Simulation summary

Within hybrid DFT (HSE06), technetium heptafluoride (space group Aea2) is found to have a calculated least direct gap of 3.32 eV.